freestanding (011)-oriented ZrO₂ thin film 8 cation layers thick, cut from the ferroelectric orthorhombic Pca2_1 phase, polar axis c, with 1 × (O²⁻ added on the positive face and O²⁻ taken off on the negative face) per 38 Å² cell by r²SCAN+rVV10 (remark: not checked against measurements; includes the effect of the field from its faces' net charge; the bare film is only metastable; it may have no barrier to the lower form; only metastable) → energy change ΔE on adding charges to the faces of the bare film, per pair (negative if exothermic) -0.049 eV
freestanding (010)-oriented HfO₂ thin film 6 cation layers thick, cut from the ferroelectric orthorhombic Pca2_1 phase, polar axis c, with 1 HF taken up on each face per 26 Å² cell by r²SCAN on r²SCAN+rVV10 geometries (remark: not checked against measurements; the bare film is only metastable) → ΔE_ads per HF vs. the bare slab (exothermic if negative) -2.492 eV
a free-standing (011) film of 8 cation layers cut from polar orthorhombic (Pca21) Hf0.5Zr0.5O2, polar axis c, Hf and Zr in alternate planes, 1×2 cell, with 3 × (F⁻ added on the positive face and O replaced by F on the negative face) per 75 Å² cell by PBEsol on r²SCAN+rVV10 geometries (remark: not checked against measurements; includes the effect of the field from its faces' net charge; the bare film is only metastable; it may have no barrier to the lower form; only metastable) → energy change relative to the clean slab per surface charge pair added, with HF uptake and H₂O release (negative if favourable) -3.037 eV